Calculated properties

Ta2O5 [Cmmm], (010) surface, 13.0 Å film by r²SCAN+D3(BJ)-ATM -> electron affinity χ 4.5 eV [experiment: Ta2O5 (phase not stated): electron affinity = 3.3 eV]
wurtzite CdSe [P63mc], (11-20) surface, 8.6 Å film by LDA -> electron affinity χ 4.6 eV [experiment: CdSe (wurtzite, P63mc): electron affinity = 4.95 eV (300 K)]
Li₂LuBiS₄ (lithium lutetium bismuth sulfide) [C2/m], (010) face, 9.6 Å film by HSE06@PBE -> electron affinity χ 3.6 eV
ordered Cs₀.₂₅K₀.₇₅Cl [R3̄m], (112̄0) face, 4.6 Å film by WC -> electron affinity χ 0.5 eV
Al₅PAs₃Sb [R3m], (112̄0) face, 8.1 Å film by LDA -> electron affinity χ 4.5 eV
KInS₂ (potassium indium sulfide) [R3̄m], (112̄0) face, 7.9 Å film by PBEsol -> electron affinity χ 2.8 eV
ordered W₀.₅Mo₀.₅Se₂ [Cm], free-standing 2D crystal, 2 layers by optB88-vdW (remark: doubtful) -> electron affinity χ 4.1 eV
InAl2P2As [P3m1], (11-20) surface, 6.0 Å film by LDA -> electron affinity χ 5.1 eV
WMoS₂Se₂ [Cm], free-standing 2D crystal, 1 layer by PBE+D3(BJ) -> electron affinity χ 3.8 eV
Ba₂ZnO₃ (barium zinc oxide) [C2/c], (001) face, 18.7 Å film by PBEsol -> electron affinity χ 1.7 eV
ordered Hg₀.₂₅Zn₀.₇₅S [Cm], (010) face, 9.8 Å film by PBEsol+D3(BJ) -> electron affinity χ 3.8 eV
ZrO2, (010) film, about 10 Å thick by HSE06@PBE -> electron affinity χ 3.2 eV
Sb₂SeTe₂ [R3m], free-standing 2D crystal, 1 layer by LDA (remark: doubtful) -> electron affinity χ 4.7 eV
Ga2PAs, (100) film, about 8 Å thick ({11-20} on the underlying hexagonal axes), with N for the outermost As by TPSS -> electron affinity χ 3.9 eV
HSnPO3 [Cc], sheet, 2 layers by HSE06@PBE -> electron affinity χ 2.0 eV
mercury telluride (HgTe), (110) thin film, about 7 Å thick, with Se for the outermost Te by PBE -> electron affinity χ 4.9 eV
ordered GaSe₀.₅S₀.₅, free-standing 2D crystal by MS2 (remark: doubtful) -> electron affinity χ 3.7 eV
GaAl2P3 [Imm2], (010) surface, 5.8 Å film by WC -> electron affinity χ 5.1 eV
Y2Sc3N5 [I4/mmm], (110) surface, 7.0 Å film by PBEsol -> electron affinity χ 3.1 eV
stishovite (silica), (100) face, 10.5 Å film by LAK -> electron affinity χ 3.4 eV [experiment: SiO2 (phase not stated): electron affinity = 0.9 eV]
KO₃Br [R3m], (112̄0) face, 12.1 Å film by HSE06@PBE -> electron affinity χ 1.9 eV
InGaSeTe [R3m], free-standing 2D crystal, 3 layers by PBE+D3 (remark: doubtful) -> electron affinity χ 3.8 eV
ordered W₀.₅Mo₀.₅S₂ [Pmmn], free-standing 2D crystal, 2 layers by r²SCAN+D3(BJ) -> electron affinity χ 4.2 eV
indium(I) iodide (InI) [Cmcm], (010) face, 12.5 Å film by LDA -> electron affinity χ 3.4 eV